{"compound": "GdFe2Si2", "space_group": "I4/mmm", "system": "155Gd Mössbauer parameters", "method": "r2SCAN meta-GGA", "Gd IS (vs. SmPd3 source) [mm/s]": 0.50, "nuclear quadrupole coupling constant of gadolinium [mm/s]": -1.24, "electric field gradient (EFG) Vzz at gadolinium nuclei [×10²¹ V/m²]": -2.81, "gadolinium electric field gradient (EFG) asymmetry parameter": 0.00}
{"compound": "TlHgNbBr6", "space_group": "P-31c", "method": "r²SCAN+rVV10", "mean atomic volume [Å³/atom]": 35.0}
{"compound": "C9H14N2O2S2", "space_group": "P-1", "method": "r²SCAN+rVV10", "elastic stiffness constant C45 [GPa]": 0.6, "elastic stiffness constant C46 [GPa]": 0.5, "elastic stiffness constant C56 [GPa]": -0.5}
{"compound": "C26H28CoN4O12", "space_group": "P-1", "method": "r²SCAN+rVV10", "Co magnetic moment [Bohr magnetons]": 2.59}
{"compound": "CdCo3P8O24", "space_group": "C2", "method": "r²SCAN+U", "ΔEf [eV/atom]": -2.24}
{"compound": "La3Pt4Al2", "space_group": "C2/m", "method": "r2SCAN meta-GGA", "average partial charge on lanthanum by Bader partitioning [e]": 1.57, "average partial charge on platinum by Bader partitioning [e]": -2.03, "average partial charge on aluminum by Bader partitioning [e]": 1.70}
{"compound": "AgNi2RuO6", "space_group": "R3", "method": "r²SCAN+U", "average partial charge on silver by Bader partitioning [e]": 1.15, "average partial charge on nickel by Bader partitioning [e]": 1.36, "average partial charge on ruthenium by Bader partitioning [e]": 2.12, "average partial charge on oxygen by Bader partitioning [e]": -1.00}
{"compound": "beryllium oxide", "space_group": "Pm-3n", "method": "HSE06 hybrid DFT", "calculated min. direct gap [eV]": 7.08, "calculated Eg (with SOC) [eV]": 7.07, "measured": "BeO (P63mc): band gap 10.5 eV, band gap 10.59 eV (ground-state structure, not zinc-blende; at Γ)"}
{"compound": "C8H8F4I2N2", "space_group": "P21/c", "method": "r²SCAN+rVV10", "avg. Bader vol. (C) [Å3]": 7.8, "avg. Bader vol. (H) [Å3]": 6.5, "avg. Bader vol. (N) [Å3]": 22.1, "avg. Bader vol. (I) [Å3]": 43.4, "avg. Bader vol. (F) [Å3]": 14.3}
{"compound": "(O2)Bi2F6", "space_group": "Cmce", "method": "r²SCAN+rVV10", "avg. Bader vol. (Bi) [Å3]": 17.9, "avg. Bader vol. (O) [Å3]": 12.4, "avg. Bader vol. (F) [Å3]": 14.6}
{"compound": "HfPd2Au6", "space_group": "C2/m", "method": "r2SCAN meta-GGA", "elastic stiffness constant C11 [GPa]": 194, "elastic stiffness constant C12 [GPa]": 147, "elastic stiffness constant C13 [GPa]": 131, "elastic stiffness constant C22 [GPa]": 205, "elastic stiffness constant C23 [GPa]": 145, "elastic stiffness constant C33 [GPa]": 198}
{"compound": "Rb2Co2PdS4", "space_group": "C2/m", "method": "r²SCAN shifted to the HSE06 gap", "refractive index at 589 nm for light polarized along b": 2.51, "n(589 nm) nearly ⊥ ab": 2.96, "n(589 nm) at 5° from the a axis": 3.17}